Simulation summary

| Formula | System | Theory | Remark | NQCC C_Q for ¹⁷O [MHz] |
|---|---|---|---|---|
| non-crystalline InGaZnO4 formed by cooling at 270 kelvin per picosecond | O atom (bonded to 2 In and 2 Zn at 1.91 to 2.34 Å), pristine, quenched model 5 | HSE06 on r²SCAN geometries | such values missed their lab check; a learned potential made the glass | 3.95 |